DFT results

Calculations on ordered NiGe0.75Si0.25 (space group P21/m) with r²SCAN, from the optical spectrum yield a ħω_p (Drude) of 5.12 eV. With HSE06, we obtain for Tm2MoO6 (space group C2/c) a κL along the highest-κL direction (BTE, HSE06, 300 K) of 3.02 W m-1 K-1. Calculations on Ag2MgSiTe4 (space group I-42m) with Boltzmann equation in r²SCAN yield a fraction of the phonon thermal conductivity carried by interband tunneling at room temperature (r2SCAN BTE) of 7.48 %, a ratio of maximum to minimum directional lattice thermal conductivity at room temperature from the Boltzmann transport equation with the r2SCAN functional of 1.39, a lowest principal lattice thermal conductivity at room temperature from the phonon Boltzmann equation with r2SCAN force constants of 0.95 W m-1 K-1, a mean relative phonon linewidth at room temperature (r2SCAN) of 3.9 % and an orientation-averaged phonon thermal conductivity at room temperature from r²SCAN Boltzmann transport calculations of 1.20 W m-1 K-1. Calculations on F7SrTa (space group P21/m) with r²SCAN, of the electrons alone, at long wavelengths yield a refractive index n of 1.547 and a birefringence Δn of 0.027.